Q: What does DFT (r2SCAN) give for AsSe$_2$ [C2]?
A: The rigidity modulus is 6 GPa and the Young modulus is 16 GPa.

Q: What does a hydrogen-like model (on r²SCAN's band mass) give for H at an interstitial site in AgCuHgSiSe$_4$ [I$\bar{4}$] (remark: a hydrogen-like estimate)?
A: The donor level below the CBM is 0.01 eV and the depth of the deepest CTL from the closest band edge is 0.01 eV.

Q: What does DFT (r2SCAN) give for a (010)-oriented surface of Ba$_2$ThO$_4$ [Pbca]?
A: The E$_{surf}$ is 0.76 J m⁻².

Q: What does hybrid DFT (HSE06) give for Ba2CaTeO6 [Fm-3m]?
A: The calculated band-gap energy is 5.35 eV.